revTPSS predicts that Ni4SnSi [P-6m2] has an electronic DOS in a window of about ±0.2 eV centered on the Fermi energy of 0.603 states/eV per atom.